First-principles data

With HISS, we obtain for interstitial Zn near the a-HfO2/a-InGaZn4O7 interface (5.9 Å into the amorphous HfO2 from interface 1, bonded to 5 O at charge +2) (remark: one site in one model; shallow levels aren't counted; includes a wider rearrangement of the stack) a stable charge state q for any E_F in the a-InGaZn4O7 gap of 2 e.
With r2SCAN meta-GGA, we obtain for substitutional W on an Zn site near the amorphous Al2O3/amorphous InGaZn4O7 interface (6.9 Å into the amorphous InGaZn4O7 from interface 1) (remark: one site in one model; shallow levels aren't counted) a stable charge state q for any E_F in the a-InGaZn4O7 gap of 4 e.